According to optB88-vdW//rev-vdW-DF2, atomic C adsorbed on Si-terminated tetragonal WSi2(112) precovered with 14.5 Si per nm² (1.24 nm² cell) (remark: the same calculation in rev-vdW-DF2 missed its lab check on clean surfaces; the search may have missed a lower arrangement of the layer) has a formation energy with CH4(g) and H2(g) as reference states of 0.78 eV. According to optB88-vdW//rev-vdW-DF2, CH3CH on the θ-CuAl2(101) surface terminated by Al and Cu (remark: the same calculation in rev-vdW-DF2 missed its lab check) has a formation energy with CH4(g) and H2(g) as reference states of 1.72 eV.